| Crystal | Space group | System | Functional | Remark | Magnetization M [μ_B/atom] | measured |
|---|---|---|---|---|---|---|
| Mn-Zn-Ga compound Mn5ZnGa4 | P4/mmm | +2.4% biaxial strain in the (001) plane, other dimensions held | SOGGA11 | - | 1.21 | - |
| Pd-Ni compound Pd3Ni13 | P-6m2 | at 5 GPa | r2SCAN | - | 0.69 | - |
| V3InO7 (vanadium indium oxide) | P21/m | - | PBE+U | - | 0.36 | - |
| Ti-Fe-Ni-Ga compound TiFeNiGa | F-43m | - | PBEsol+SOC | not the ground state; doubtful | 0.20 | - |
| CrMn2Cl6 (chromium manganese chloride) | C2/m | - | B1WC | - | 1.56 | - |
| B2 NiMn | - | +0.5% biaxial strain in the (001) plane | HSE06 | - | 2.50 | - |
| beta-MnB | - | +1.5% uniaxial strain along [010] | PBEsol+SOC | - | 0.88 | unstrained MnB (Pnma): saturation moment per atom 0.96 μB (0 K) |
| Mg6MnAs2 | P-62m | P-62m order with 50% unlike pairs | r2SCAN | - | 0.46 | - |
| CuFeBr2I2 | P1 | +2% biaxial strain in the (010) plane | SCAN0 | - | 0.00 | - |
| Co2Pt7 | P-31m | - | r²SCAN+rVV10 | - | 0.72 | - |
| CdLa2MnO6 (cadmium lanthanum manganese oxide) | R3 | R3 order with 57% unlike pairs | mBEEF | - | 0.30 | - |
| MnCu3 | Pm-3m | - | WC | not the ground state | 0.96 | - |